crystal & symmetry & case & functional & remark & result \\
\hline
AuAg$_{4}$ & R$\bar{3}$m & (10$\bar{1}$1) face, slab thickness = 4.9 Å & HSE06 & - & calculated band gap 0.00 eV \\
Hf$_{4}$AuS$_{8}$ & F$\bar{4}$3m & (001) face, slab thickness = 15.6 Å & HSE06 & - & calculated band gap 0.00 eV \\
AuCu$_{2}$Zn & Pmm2 & (110) face, slab thickness = 10.8 Å & rVV10 & - & work function Φ 5.05 eV \\
Ca$_{3}$Ga$_{2}$Ge$_{2}$ & Immm & - & HSE06 & - & density of states N(E) averaged over approximately E$_{F}$ ± 0.2 eV 0.208 states/eV per atom \\
FePd$_{2}$O$_{6}$ & P$\bar{3}$1m & - & rVV10 & doubtful; without LO-TO splitting & maximum zone-center phonon frequency (no LO-TO splitting) 531 1/cm \\
V3SnO8 & P1 & Ga substituting for V (site 3 of 3), 1 in 9 & SOGGA & - & net spin magnetic moment per cell 7.001 μ_B; largest atomic spin magnetic moment 1.123 μ_B \\
ScTiSnN & P$\bar{3}$m1 & neutral antisite Sn on the Ti sublattice (Sn$_{Ti}$), vs. pure elements, 32 atoms/cell & r2SCAN & - & energy of formation 4.99 eV \\
CsRbCdHgSb$_{2}$ & P3m1 & neutral Rb vacancy (V$_{Rb}$), 24-atom host supercell & B1WC & doubtful & net spin magnetic moment per cell 0.500 μ_B; largest atomic spin magnetic moment 0.076 μ_B \\
MoPt2Ag & P4/mmm & (110) surface, 3.9 Å film & r2SCAN & - & work function Φ 4.94 eV \\
IrIn2 & I4/mcm & - & r2SCAN+rVV10 & - & volume per atom 19.8 Å3/atom \\
Ag$_{2}$CdSnTe$_{3}$Se & Cm & - & LDA & - & calculated band gap 0.00 eV \\
La5Ir2Sb & Fmmm & neutral Sb vacancy, 32-atom cell & r2SCAN & - & density of states N(E) averaged over approximately E$_{F}$ ± 0.4 eV 0.888 states/eV per atom \\
cesium tetraiodoferrate(III) & P2$_{1}$/c & S on the I site (S$_{I}$) (site 4 of 4), substituted fraction x = 1/16 & HSE06 & not the ground state & calculated maximum gap around the Fermi energy 1.811 eV; calculated E$_{LUMO}$ − E$_{HOMO}$ 1.811 eV; net spin magnetic moment per cell 19 μ_B; largest atomic spin magnetic moment 3.847 μ_B \\
MgNi$_{5}$P$_{2}$ & Immm & - & PBEsol & - & bulk modulus B$_{0}$ 165 GPa \\
KHBrI & Pm & neutral native K interstitial (K$_{i}$), vs. pure elements, 48 atoms/cell & HSE06 & doubtful: it includes the strain energy of another functional's geometry & energy of formation 0.86 eV \\
YCuSi & P$\bar{6}$m2 & neutral antisite Cu on the Y sublattice (Cu$_{Y}$), 36-atom host supercell & vdW-DF-cx & - & density of states N(E) averaged over approximately E$_{F}$ ± 0.4 eV 0.587 states/eV per atom \\
TiCo6Sn6 & P6/mmm & (10-11) surface, 4.0 Å film & SevenNet-0 (machine-learned potential) & - & surface formation energy 1.02 J/m2 \\
RhCo$_{3}$Ni$_{2}$Al$_{6}$ & Fmmm & Pd on the Ni site (Pd$_{Ni}$), substituted fraction x = 1/4 & HISS & - & density of states N(E) averaged over approximately E$_{F}$ ± 0.4 eV 0.195 states/eV per atom; largest atomic spin magnetic moment 1.605 μ_B \\
CsTlK$_{2}$S$_{2}$ & Pmn2$_{1}$ & - & WC & - & 50th-percentile optical transition energy 4.324 eV \\
TiTaAl & - & (10-10) film, thickness ~8 Å, In replacing the outermost Al atoms & r2SCAN & - & density of states N(E) averaged over approximately E$_{F}$ ± 0.2 eV 0.776 states/eV per atom \\
Sr2MoO4 & Fmmm & - & r2SCAN & - & volume per atom 14.1 Å3/atom \\
Ti$_{6}$NO & P$\bar{3}$1c & (10$\bar{1}$0) face, slab thickness = 8.9 Å & HSE06 & - & work function Φ 3.16 eV \\
Pd$_{6}$BBi$_{2}$ & Fm$\bar{3}$m & (111) face, slab thickness = 4.8 Å & vdW-DF & - & work function Φ 4.40 eV \\
TaMnB4 & P6/mmm & Cu substituting for Mn, 1 in 8 & HSE06 & doubtful: it includes the strain energy of another functional's geometry & energy of substitution 1.92 eV \\
SrPdSb & I4$_{1}$md & (100) face, slab thickness = 11.2 Å & HSE06 & doubtful: it includes the strain energy of another functional's geometry & surface formation energy 0.89 J/m2 \\
Zr$_{2}$ZnIn & I4/mmm & (100) face, slab thickness = 10.8 Å & LDA (VWN) & doubtful: it includes the strain energy of another functional's geometry & surface formation energy 1.70 J/m2 \\
Hf$_{2}$Mo$_{2}$C$_{3}$Si & P3m1 & P on the C site (P$_{C}$) (site 1 of 6), x_P = 5.56% & r2SCAN & - & unit-cell edge length a 3.211 Å; c-axis lattice parameter 23.07 Å; ⟨d$_{NN}$⟩ (dopant site, 6-fold coordination) 2.496 Å; ΔV$_{atom}$/V$_{atom}$ 1.845 % \\
Ti$_{3}$Nb$_{2}$Ge$_{3}$ & P6$_{3}$/mcm & neutral antisite Nb on the Ge sublattice (Nb$_{Ge}$), vs. pure elements, 32 atoms/cell & r2SCAN & - & energy of formation 3.02 eV \\
FrCuO$_{2}$ & Cmcm & - & PBEsol & - & elastic-constant Debye temperature T$_{D}$ 166.0 K \\
TiCu$_{2}$ & P6/mmm & (10$\bar{1}$0) face, slab thickness = 14.5 Å & HSE06 & - & work function Φ 4.77 eV \\
Ca$_{2}$ZnO$_{3}$ & Immm & (001) face, slab thickness = 14.5 Å & r2SCAN+D3(BJ)-ATM & - & electron affinity (EA) 1.13 eV \\
Co$_{2}$Pt$_{3}$ & I4/mmm & (110) face, slab thickness = 5.7 Å & HSE12s & doubtful: it includes the strain energy of another functional's geometry & surface formation energy 1.91 J/m2 \\